Formula; Method; Remark; Energy of the quartet relative to the doublet [kJ/mol]
gaseous Ir(CH3S)F5; PW6B95-D3(BJ)//ωB97X-D3(BJ); "spin-contaminated; a ground state's spin is unsure; strong spin-orbit coupling is left out"; -7.2